Formula, Case, Theory, Remark, Result
"β-Si3N4(0001) surface with OH and NH densities of 6.0 and 6.0 nm⁻², respectively", "reaction O-H* + HfCp2Cl2 → O-Hf(C5H5)Cl2* + CpH (HfCp2Cl2 = dichlorobis(cyclopentadienyl)hafnium), supercell area of 1.50 nm²", ωB97M-V//r2SCAN+rVV10, r2SCAN+rVV10 missed its lab check on barriers; the slab has a lower form, activation barrier (from the adsorbed state) 1.86 eV; transition-state energy (relative to the separated reactants) 0.96 eV
dried a-SiO2 substrate with strained Si exposed at the surface and free OH at 1.4 groups/nm², "reaction PH2(tBu) → PH2* + tBu* (opening one of the surface's Si-O bonds; PH2(tBu) = (tert-butyl)phosphine), supercell area of 1.45 nm²", optB88-vdW//r2SCAN+rVV10, r2SCAN+rVV10 missed its lab check on barriers; one patch of a glass that a learned potential made; the slab has a lower form, activation barrier (from the adsorbed state) 1.96 eV; transition-state energy (relative to the separated reactants) 0.61 eV
clean (110) surface of molybdenum, "reaction AlEt3 → C6H14Al* + H* (by C-H scission; AlEt3 = triethylaluminium), supercell area of 1.12 nm²", RPBE//r2SCAN+rVV10, r2SCAN+rVV10 missed its lab check on barriers; a lower path may exist, activation barrier (from the adsorbed state) 0.51 eV; transition-state energy (relative to the separated reactants) 0.05 eV
amorphous HfO2 surface with an OH density of 6.7 nm⁻², "reaction PCl3 → PCl2* + Cl*, supercell area of 1.19 nm²", r2SCAN+rVV10, this method missed its lab check on barriers; an unconfirmed saddle; one patch of a glass that a learned potential made; other bonds change too, activation barrier (from the adsorbed state) 0.32 eV; transition-state energy (relative to the separated reactants) -0.47 eV
amorphous Al2O3 with 7.2 OH per nm², "reaction O-H* + MoOCl4 → O-MoOCl3* + HCl at a full inhibitor layer of acetylacetone (enol) (bound by Hacac + OH* → C5H7O2* + H2O; 3.6 per nm²), 1.11 nm² cell", rev-vdW-DF2//r2SCAN+rVV10, "not checked against measurements; from a constrained structure, not a true saddle; one patch of a glass that a learned potential made; the adsorbed precursor is ionized, so this holds only at about one per cell; the slab has a lower form", activation barrier (from the adsorbed state) 2.10 eV
otherwise H-terminated Si(111), "reaction SbH3(g) → SbH2* + H* (dissociative adsorption) at two neighbouring top atoms (bare Si and bare Si), surface supercell of 1.15 nm²", r2SCAN+rVV10, this method missed its lab check on barriers; no saddle was found; the barrier from the intact adsorbed state is unknown, activation barrier (from the start of the path) 0.00 eV
otherwise bare β2(2×4)-reconstructed GaAs(001) surface, "reaction Ga(CH3)2* → GaCH3* + CH3* (decomposition of an adsorbed fragment; the group's CH3 moves to a surface Ga atom that is two bonds from its site, and its Ga atom bonds to a surface As atom that is bonded to its site) at a threefold atom at the trench's edge and the dimer atom that it bears (Ga-CH3 and As-Ga(CH3)2), surface supercell of 2.55 nm²", HSE06-D3(BJ)//r2SCAN+rVV10, r2SCAN+rVV10 missed its lab check on barriers; the surface rearranged as it relaxed, activation barrier 1.27 eV; reverse barrier 0.91 eV
hydrogen-covered germanium (110) surface, "reaction SiHCl3(g) + H* → SiHCl2* + HCl(g) (exchange with a surface group; the two bonds swap partners) at a surface Ge atom, surface supercell of 1.36 nm²", rev-vdW-DF2//r2SCAN+rVV10, not checked against measurements, "activation barrier (from the adsorbed state) 2.04 eV; transition-state energy (relative to the separated reactants) 1.78 eV; reverse barrier (from the adsorbed products) 1.44 eV; overall barrier (largest rise from any state to a later one, desorption included) 2.04 eV"
"hydroxylated wurtzite ZnO(10-10), with 3.0 terminal OH, 3.0 bridging OH and 3.0 H2O per nm²", "reaction O-H* + SiMe3(NMe2) → O-SiMe3* + HNMe2 (first ligand exchange), surface supercell of 1.34 nm²", ωB97M-V//r2SCAN+rVV10, r2SCAN+rVV10 missed its lab check on barriers, "activation barrier (from the adsorbed state) 0.52 eV; transition-state energy (relative to the separated reactants) -0.20 eV; reverse barrier (from the adsorbed products) 0.74 eV; overall barrier (largest rise from any state to a later one, desorption included) 0.52 eV"
"H-covered GaP(001), 2×2 reconstructed", "reaction Zn(CH3)2(g) + H* → ZnCH3* + CH4(g) (exchange with a surface group; the molecule's C atom bonds to the surface group's H atom, and the rest of the molecule stays on the surface) at a surface P atom, a single H on every dimer, surface cell of 1.18 nm²", ωB97M-V//r2SCAN+rVV10, not checked against measurements, "activation barrier (from the adsorbed state) 1.29 eV; transition-state energy (relative to the separated reactants) 0.76 eV; reverse barrier (from the adsorbed products) 2.04 eV; overall barrier (largest rise from any state to a later one, desorption included) 1.29 eV"
(100)-oriented β-ZrF4 surface, "ligand transfer F* + Al(CH3)3 → CH3* + AlF(CH3)2, which hands CH3 to a top Zr atom (originally bonded to 6 F), cell area 1.54 nm²", HSE06-D3(BJ)//r2SCAN+rVV10, r2SCAN+rVV10 missed its lab check on barriers; a higher saddle may lie on the way; a lower path may exist, "activation barrier (from the adsorbed state) 0.18 eV; transition-state energy (relative to the separated reactants) -1.13 eV; reverse barrier (from the adsorbed products) 0.46 eV; overall barrier (largest rise from any state to a later one, desorption included) 1.82 eV"
bare TiO2 anatase (001), "etch step CHF3(g) → CF2 (near the surface, with no covalent bond to it) + F (on 1 Ti) + H (on 1 O) (CHF3 breaking its C-F bond), cell area 1.28 nm²", rev-vdW-DF2//r2SCAN+rVV10, not checked against measurements; a higher saddle may lie on the way; the saddle covers only a later part of the step, activation barrier (from the adsorbed state) 0.59 eV; transition-state energy (relative to the separated reactants) 0.21 eV; overall barrier (largest rise from any state to a later one) 0.59 eV
otherwise H-terminated Si(001)-(2×1), "reaction GeCl4(g) → GeCl3* + Cl* (dissociative adsorption) at the two atoms of one dimer (bare Ge and bare Ge), surface supercell of 2.36 nm²", RPBE//r2SCAN+rVV10, r2SCAN+rVV10 missed its lab check on barriers, activation barrier (from the adsorbed state) 0.26 eV; transition-state energy (relative to the separated reactants) 0.47 eV; reverse barrier 1.87 eV; overall barrier (largest rise from any state to a later one) 0.47 eV
"clean Si(001)-2×1 with one Sb atom at the nearest top-layer site of the same type, not bonded to the site", "reaction GeH4(g) → GeH3* + H* (dissociative adsorption) at the two atoms of one dimer (bare Si and bare Si), surface supercell of 2.36 nm²", HSE06-D3(BJ)//r2SCAN+rVV10, r2SCAN+rVV10 missed its lab check on barriers, activation barrier (from the adsorbed state) 0.33 eV; transition-state energy (relative to the separated reactants) -0.18 eV; reverse barrier 2.34 eV
"Ru(0001), with a quarter layer of O in hcp hollows (2×2)", "reaction RuCp2 → C10H9Ru* + H* (by C-H scission, on the surface's metal atoms; RuCp2 = bis(cyclopentadienyl)ruthenium), 1.01 nm² cell", optB88-vdW//r2SCAN+rVV10, r2SCAN+rVV10 missed its lab check on barriers, activation barrier (from the adsorbed state) 0.42 eV; transition-state energy (relative to the separated reactants) -0.54 eV
MgO(100) (clean surface), "etch step CH3F(g) → CH3 (on 1 O) + F (on 1 Mg) (CH3F breaking its C-F bond), in-plane cell area of 1.41 nm²", rev-vdW-DF2//r2SCAN+rVV10, not checked against measurements, activation barrier (from the adsorbed state) 2.07 eV; transition-state energy (relative to the separated reactants) 1.74 eV; reverse barrier 1.98 eV; overall barrier (largest rise from any state to a later one) 2.07 eV